Formula & Space group & Case & Functional & Density of states within about 0.4 eV of the Fermi level [states/eV per atom] \\
\hline
VMoSb4 & Cm & Re substituting for Mo, 1 in 6 & mBEEF & 0.513 \\
Au$_2$GeSb & R$\bar{3}$m, #166 & - & r2SCAN & 0.435 \\